Q: What does r2SCAN give for Hf2Ta2Cu3 [P6/mmm]?
A: The atomic volume is 16 Å^3/atom.